GGA-PBE predicts that Mg3HgSe4 [Pm] has a calculated smallest valence-to-conduction band gap at the same k-point of 1.316 eV.
r²SCAN predicts that Sc2Ga2SbN5 [I-4m2] has a CBM effective mass of 2.06 m0.